DFT results

Within HSE06 on r2SCAN geometries, an O atom (bonded to 2 In and 1 Ga; 2.94 Å from the defect) at an O vacancy holding two H (charge +2; as one H on metal and a hydroxyl; the missing O was bonded to 1 In, 1 Ga and 1 Zn; nearest metals Ga at 1.8 Å, In at 2.1 Å, Zn at 2.6 Å, Ga at 3.1 Å and Zn at 3.8 Å) in InGaZnO₄ (amorphous, low density, 4.75 g/cm³) (remark: such values missed their lab check; a learned potential made the glass) is found to have a NQCC C_Q for ¹⁷O of 5.56 MHz.
As on Si's site in α-quartz SiO2 (P3221) (net spin 1 μB at charge 0 and 0 μB at charge -1) was studied in DD-r2SCAN (remark: one charge is never the lowest (negative U)), where its mass-weighted displacement ΔQ between charge states 0 and -1 equals 3.17 amu^½ Å and its maximum displacement of any atom between the q = 0 and q = -1 geometries equals 0.24 angstrom.